We ran DFT (r2SCAN) on an In atom (bonded to 5 O at 2.00 to 2.24 Å) in amorphous multicomponent oxide with In, Ga and Zn cations in a mole ratio of 1:4:1 (pristine structure from quench run 7) (remark: such values missed their lab check, which had only other elements; a learned potential made the glass) and found that its quadrupole coupling C_Q of ¹¹⁵In is 138 MHz and its field-gradient asymmetry η is 0.72.
We ran DFT-PBEsol on the band of the antisymmetric Ti-O stretch of OH bonded to three Ti (2 modes per cell) at the reacting site before the step O-H* + SiMe3(NMe2) → O-SiMe3* + HNMe2 on TiN(111) capped by a complete O layer occupying the sites the next N layer would take, one O in three bearing H (0.9 nm² surface cell) (remark: not checked against measurements; an idealized termination; less sure, as it couples to atoms that were held) and found that its infrared intensity (per cell, field normal to the surface) is 0.0 km/mol.
We ran r²SCAN with HSE06 band edges on Li at an interstitial site in tetragonal AlInP2 in No. 115 (remark: a lower state may be missing) and found that its highest stable charge is 1 e and its lowest stable charge is 0.00 e.
We ran r²SCAN+rVV10 on the etch step *GaCl2 + Cl2(g) → *GaCl2-Cl + Cl (on 1 P), where Cl is shared with Ga (Cl2 splitting its Cl-Cl bond; once the site has reacted with 2 Cl2) on GaP(110) (clean surface) (cell area 1.25 nm²) (remark: the molecule first splits at other atoms; the saddle covers only a later part of the step) and found that its change in the cell's outward dipole (at the transition state, from the surface before the step) is -0.03 e Å.
When the reaction HCHO* → CH2* + O* on Mo(110) precovered with 12.5 CO per nm² (1.12 nm² cell) is calculated with harmonic transition-state theory on rev-vdW-DF2 (remark: this method missed its lab check on clean surfaces' barriers; any barrier to entering the layer is left out), the log10 of the reaction probability per collision from the gas (300 °C, if the layer doesn't block it) is -3.9.
We ran r²SCAN+rVV10 on tetragonal (P42/nmc) ZrO2 with Ho on 12.5% of the cation sites and compensating vacancies on 3.12% of the O sites (stress-free, one quasi-random Zr28Ho4O62 cell) (remark: not checked against measurements) and found that its mean optical permittivity is 4.97.
We ran HSE06 ΔSCF on r²SCAN geometries on the P-P pair (P_In–P_In) in zincblende InP in No. 216 (charge +2, atom: P with 4 P at 2.22 to 2.67 Å, part of the defect) (remark: such values missed their lab check, which had only other elements; one k-point can split like atoms by about 0.3 eV) and found that its core-level P 2p binding-energy shift (relative to the perfect crystal) is 2.35 eV.
When the reaction (CH3)2NNH2* → N(CH3)2* + NH2* on Rh(111) precovered with 2.5 Me-amd per nm² (1.57 nm² cell, Me-amd: N,N'-dimethylacetamidinate) is calculated with r²SCAN+rVV10//rev-vdW-DF2 (remark: the same calculation in rev-vdW-DF2 missed its lab check on clean surfaces' barriers; any barrier to entering the layer is left out; the slab's lower magnetic state isn't used), the energy of the transition state relative to the gas-phase reactant is -0.89 eV.
We ran r²SCAN+rVV10//rev-vdW-DF2 on the reaction TaCp2N* → TaCpN* + (Cp)* on N-terminated ε-TaN(10-11) (remark: the same calculation in rev-vdW-DF2 missed its lab check; an adsorbate's ring lies on the surface, and has nearly left its metal) and found that its activation barrier from the adsorbed reactant is 0.27 eV.
We ran DFT (r2SCAN) on the W-vacancy pair (W_Hf–V_O) in ZrHfO4 in No. 7 (polar orthorhombic phase, alternating Hf/Zr (001) layers, charge state +2, O site coordinated by 2 Hf (2.13–2.25 Å) and 2 Zr (2.13–2.26 Å)) (remark: such values missed their lab check; the ground state's spin is unsure) and found that its initial-state O 1s binding-energy shift from the perfect crystal (one atom 3.0 Å from the defect's centre) is 0.33 eV, its initial-state O 1s binding-energy shift from the perfect crystal (mean over 2 atoms 3.1 Å from the defect's centre) is 0.28 eV, its initial-state O 1s binding-energy shift from the perfect crystal (one atom 3.2 Å from the defect's centre) is 0.46 eV, its initial-state O 1s binding-energy shift from the perfect crystal (one atom 3.4 Å from the defect's centre) is 0.48 eV and its initial-state O 1s binding-energy shift from the perfect crystal (one atom 4.3 Å from the defect's centre) is 0.21 eV.
We ran harmonic transition-state theory on RPBE//rev-vdW-DF2 on the reaction HI* → H* + I* on Ni/Si-terminated NiSi(111) precovered with 6.0 I per nm² (supercell area of 1.16 nm²) (remark: the surface itself rearranges; the layer rearranges into a higher form than its reference, and a lower one may exist) and found that its log10 of the backward rate constant in s⁻¹ (300 °C, per site at unit coverages) is 5.5.
We ran rev-vdW-DF2 on the band of the less bonded S-H stretch of hydrogen-bonded SH2 bonded to Zn (one mode per cell) at the reacting site before the step S-H* + SiMe3(NMe2) → S-SiMe3* + HNMe2 on cubic (zinc-blende) ZnS(110) with H2S adsorbed two-thirds molecularly and one-third dissociatively as SH and H, at one molecule per surface Zn site (1.2 nm² surface cell) and found that its harmonic wavenumber is 2347 cm-1.